First-principles data

| Formula | Case | Method | Result |
|---|---|---|---|
| gaseous VO(C2H5)Cl2 | - | ωB97X-D3(BJ) | dipole moment 2.64 D |
| gaseous W(N(SiH3)2)F5 | - | ωB97X-D3(BJ) | dipole moment 4.18 D |
| Cu–Cd pair (neutral atoms, isolated) | lowest-lying state found, taken as positive with the positive pole at Cd | scalar-relativistic r2SCAN | dipole moment (0.3 Å apart) 0.75 D; dipole moment (0.35 Å apart) 0.22 D; dipole moment (0.4 Å apart) 1.30 D; dipole moment (0.45 Å apart) 2.78 D; dipole moment (0.5 Å apart) -0.82 D; dipole moment (0.6 Å apart) -0.77 D |
| gaseous ZnMe(CF3) | - | PBE0-D3(BJ) | dipole moment 2.93 D; HOMO energy -8.06 eV; calculated HOMO-LUMO gap 7.40 eV; zero-point energy 127.9 kJ/mol; standard entropy at 298 K 362 J/(mol K); harmonic wavenumber of the strongest infrared band 1073 cm-1 |
| an isolated pair of neutral Be and Co atoms | lowest electronic state found, positive if the Co end is positive | scalar-relativistic r2SCAN | dipole moment (1.4 Å apart) 1.05 D; dipole moment (1.5 Å apart) 1.20 D; dipole moment (1.6 Å apart) 1.43 D |
| gaseous SnMe3(SiMe3) | - | PBE0-D3(BJ) | dipole moment 0.76 D; HOMO energy -6.62 eV; calculated HOMO-LUMO gap 6.29 eV; zero-point energy 574.7 kJ/mol; standard entropy at 298 K 540 J/(mol K); harmonic wavenumber of the strongest infrared band 776 cm-1 |
| gaseous Mo(NH2)3 | name: triamidomolybdenum | ωB97M-V without VV10//ωB97X-D3(BJ) | dipole moment 0.00 D |
| an isolated pair of neutral Al and Sn atoms | lowest electronic state found, positive if the Sn end is positive | scalar-relativistic r2SCAN | dipole moment (0.6 Å apart) 1.83 D; dipole moment (0.7 Å apart) 0.99 D; dipole moment (0.8 Å apart) 0.42 D; dipole moment (0.9 Å apart) 0.12 D; dipole moment (1 Å apart) -0.17 D; dipole moment (1.1 Å apart) -0.33 D |
| gaseous Co(tmeda)(SiH3)Cl | tmeda: tetramethylethylenediamine | ωB97X-D3(BJ) | dipole moment 8.72 D |
| Si–Cs pair (neutral atoms, isolated) | lowest-lying state found, taken as positive with the positive pole at Cs | scalar-relativistic r2SCAN | dipole moment (0.25 Å apart) 1.24 D; dipole moment (0.3 Å apart) 0.19 D; dipole moment (0.35 Å apart) -3.55 D; dipole moment (0.4 Å apart) -2.75 D; dipole moment (0.45 Å apart) -1.92 D; dipole moment (0.5 Å apart) -2.35 D |
| gaseous IrCp(CO)(N2) | name: carbonyl(cyclopentadienyl)(dinitrogen)iridium | ωB97M-V without VV10//ωB97X-D3(BJ) | dipole moment 3.07 D |
| gaseous La(NMe2)3 | - | PBE0-D3(BJ) | dipole moment 0.38 D; HOMO energy -5.25 eV; calculated HOMO-LUMO gap 4.17 eV; zero-point energy 631.4 kJ/mol; standard entropy at 298 K 539 J/(mol K); harmonic wavenumber of the strongest infrared band 2938 cm-1 |